First-principles data

Crystal & Case & Functional & Remark & Net Mo growth per cycle (100 °C) [atoms/nm²] & Net Mo growth per cycle (200 °C) [atoms/nm²] & Net Mo growth per cycle (300 °C) [atoms/nm²] \\
\hline
thermal ALD of Mo on Mo(110) from MoOCl4, then NH3, then H2 & doses: 10 Pa for 2 s then 100 Pa for 10 s then 100 Pa for 10 s, with 5 s purges & a mean-field microkinetic model on RPBE//rev-vdW-DF2 (worse than guessing on published processes) & this model missed its lab check; saturation is unsure, as dense layers rebuild the surface; no growth of Mo, with solid Mo4O11 favoured; that may be false, as this functional puts deposition too far uphill & 0.00 & 0.00 & 0.00 \\